Compound, Space group, Case, Theory, Specific surface energy [J/m^2]
(0001) ZrS2 surface, "R-3m, rhombohedral", "top layer S, then Zr, S and S", r2SCAN+rVV10, 0.14